First-principles data

AlAg2ZnBa4 (C2, monoclinic) / r2SCAN meta-GGA / density of states within about 0.4 eV of the Fermi level 0.825 states/eV per atom / energy relative to the Pmm2 order with 50% unlike pairs -8.168 meV/atom
RuGe4 (P3121) / DFT (PBEsol) (remark: doubtful: the average over energy may be far from the value at the Fermi level itself, and can even change the other way) / density of states within about 0.4 eV of the Fermi level 0.422 states/eV per atom
Ni6CoFeB4 (Amm2, orthorhombic) / optB88-vdW / density of states within about 0.4 eV of the Fermi level 0.764 states/eV per atom / spin polarisation near the Fermi level -19.45 % / largest spin moment on one atom 2.082 μB
TiCr2NbO8 (C222), on the lattice of TiV2NbO8 / r2SCAN meta-GGA / density of states within about 0.4 eV of the Fermi level 0.186 states/eV per atom / spin polarisation near the Fermi level 100 % / largest spin moment on one atom 2.503 μB
Al3Co2Fe (I4/mmm, tetragonal), 67% unlike-species pairs, I4/mmm ordering / DFT-LDA / density of states within about 0.4 eV of the Fermi level 0.686 states/eV per atom / shear modulus (Hill average) 137.5 GPa / Young's modulus (Hill average) 338.2 GPa / highest zone-centre vibration of the computed cell 410.9 cm⁻¹ / energy relative to the P4/mmm order -6.925 meV/atom / Poisson's ratio (Hill average) 0.230
Pd5Mn2Si (Pbam, orthorhombic) / DFT (PBEsol) (remark: not the ground state) / density of states within about 0.4 eV of the Fermi level 0.426 states/eV per atom / spin polarisation near the Fermi level -11.98 % / largest spin moment on one atom 3.967 μB
FeWTa2 (P4/mmm, tetragonal), FM ordering / DFT-LDA / density of states within about 0.4 eV of the Fermi level 0.758 states/eV per atom / spin polarisation near the Fermi level 10.54 % / largest spin moment on one atom 0.644 μB
ordered AgSnSi0.5Ge0.5Se4 (C2, monoclinic), biaxial ε_∥ = -2%, (010) plane / r2SCAN meta-GGA / density of states within about 0.4 eV of the Fermi level 0.363 states/eV per atom / energy relative to the unstrained cell 1.018 meV/atom / mean in-plane stress, positive in tension -0.277 GPa
LuSe2 (Pmmn) / DFT (PBEsol) / density of states within about 0.4 eV of the Fermi level 0.152 states/eV per atom
ordered NbSn1.5Ge0.5 (Fdd2, orthorhombic) / r2SCAN+rVV10 / density of states within about 0.4 eV of the Fermi level 0.487 states/eV per atom
Al3NiNb2 (P6_3/mmc, hexagonal), biaxial ε_∥ = +2.4%, (10-10) plane / HSE06 hybrid DFT / density of states within about 0.4 eV of the Fermi level 0.313 states/eV per atom
Pt7Nb6 (R-3m, rhombohedral) / r2SCAN meta-GGA / density of states within about 0.4 eV of the Fermi level 0.829 states/eV per atom
MnBSbO (Pmc2_1, orthorhombic) / DFT (PBEsol) / density of states within about 0.4 eV of the Fermi level 0.409 states/eV per atom / largest spin moment on one atom 3.397 μB
CrMo2W2N5 (P3m1, trigonal), 14% unlike-species pairs, P3m1 ordering / DFT (PBEsol) / density of states within about 0.4 eV of the Fermi level 0.625 states/eV per atom / energy relative to the P3m1 order with 9% unlike pairs 3.766 meV/atom
InAuSr (Pnma, orthorhombic), biaxial ε_∥ = +0.75%, (001) plane / DFT (PBEsol) / density of states within about 0.4 eV of the Fermi level 0.505 states/eV per atom / energy relative to the unstrained cell 0.507 meV/atom / mean in-plane stress, positive in tension 0.416 GPa
BaBiPS4 (C2/m) / optB86b-vdW / density of states within about 0.4 eV of the Fermi level 0.324 states/eV per atom
Pb2SnZn6Sc6 (C2/m, monoclinic), P = 6 GPa / r2SCAN meta-GGA / density of states within about 0.4 eV of the Fermi level 0.667 states/eV per atom
Ru3Cd7 (Im-3m) / DFT (PBEsol) / density of states within about 0.4 eV of the Fermi level 0.686 states/eV per atom
AgPAsN (P1) / DFT (PBEsol) (remark: doubtful: the cells may differ in a second way, such as a distortion that only some of them made, so their differences needn't come from the stated change) / density of states within about 0.4 eV of the Fermi level 0.169 states/eV per atom / energy relative to the I212121 order 34.67 meV/atom
Al7Ni2Nb2Ta (Cm, monoclinic), biaxial ε_∥ = +1%, (100) plane / DFT (PBEsol) / density of states within about 0.4 eV of the Fermi level 0.626 states/eV per atom / energy relative to the unstrained cell 2.664 meV/atom / mean in-plane stress, positive in tension 2.880 GPa
rock-salt scandium monobismuthide (Fm-3m, cubic) / DFT (PBEsol) / density of states within about 0.4 eV of the Fermi level 0.228 states/eV per atom
TaSn2MnO8 (Imm2, orthorhombic) / AM05 / density of states within about 0.4 eV of the Fermi level 0.160 states/eV per atom / spin polarisation near the Fermi level 68.23 % / largest spin moment on one atom 3.785 μB
iridium(IV) oxide (Pa-3, cubic) / vdW-DF-cx / density of states within about 0.4 eV of the Fermi level 0.620 states/eV per atom
AlPt2 (Pnma, orthorhombic), biaxial ε_∥ = +1.2%, (010) plane / optPBE-vdW / density of states within about 0.4 eV of the Fermi level 0.365 states/eV per atom
D022 VPt3 (I4/mmm), spins alternating (101) planes / r2SCAN meta-GGA / density of states within about 0.4 eV of the Fermi level 0.912 states/eV per atom / largest spin moment on one atom 0.975 μB; vs measured: VPt3 (phase not stated): ordered moment = 1 μB (for V, 1.7 K, atomically ordered)
In8N3As4Bi (P3m1, trigonal) / r2SCAN meta-GGA / density of states within about 0.4 eV of the Fermi level 0.147 states/eV per atom
AuPd6Fe2 (Fmmm, orthorhombic), alternating spin-up and spin-down (010) planes / DFT (PBEsol) / density of states within about 0.4 eV of the Fermi level 0.903 states/eV per atom / largest spin moment on one atom 3.111 μB / energy relative to the ferromagnetic start 35.12 meV per Fe atom
Mg2HfZrRh2Ga2 (P-4m2), P-4m2 order with 33% unlike pairs / BEEF-vdW / density of states within about 0.4 eV of the Fermi level 0.446 states/eV per atom
Ti6CuCo5 (Cmmm, orthorhombic), biaxial ε_∥ = +2%, (100) plane / r2SCAN meta-GGA / density of states within about 0.4 eV of the Fermi level 0.700 states/eV per atom / spin polarisation near the Fermi level 43.29 % / largest spin moment on one atom 1.484 μB
In2Ir (Fddd, orthorhombic), biaxial ε_∥ = -1.5%, (001) plane / r2SCAN meta-GGA / density of states within about 0.4 eV of the Fermi level 0.484 states/eV per atom / energy relative to the unstrained cell 6.373 meV/atom / mean in-plane stress, positive in tension -3.467 GPa
CrCa2P3 (P-1, triclinic), biaxial ε_∥ = -1%, (001) plane / SCAN+rVV10 / density of states within about 0.4 eV of the Fermi level 0.387 states/eV per atom
Pt10GaTiP2 (I4/mmm, tetragonal) / r2SCAN meta-GGA / density of states within about 0.4 eV of the Fermi level 0.410 states/eV per atom